Simulation summary

According to r2SCAN, KNaPb7 [P3m1, trigonal] (remark: doubtful: the cell and its end members may not have kept one structure) has an energy of mixing from K2Pb7 and Na2Pb7 in the P-3m1 structure of 1.520 meV/atom.